Calculated properties

We ran LDA on MoAg (space group Cmmm) and found that its volume is 15.5 Å³ per atom.